hybrid DFT (HSE06) gives substitutional copper (Cu_In) near the interface in an amorphous HfO2-on-In3GaZn2O8 stack, both layers amorphous (0.6 Å into the amorphous In3GaZn2O8 from interface 2, at a site bonded to 6 O) (remark: one site in one model; not converged with the cell's size; includes rebonding) a vertical transition level relative to the a-In3GaZn2O8 valence band maximum, q = 0 → -1 of 2.56 eV, a structural relaxation energy after vertical charging, q = 0 to q = -1 of 1.41 eV and a ΔQ between the relaxed geometries of charge states 0 and -1 of 16.2 amu^½ Å.